DFT results

NbOBr2 in Cm, gap: HSE06, wavelength: 589, thickness: 500 | r2SCAN with independent particles and HSE06's gap, at 589 nm | index of refraction at 589 nm 2.65 | optical birefringence at 589 nm 0.636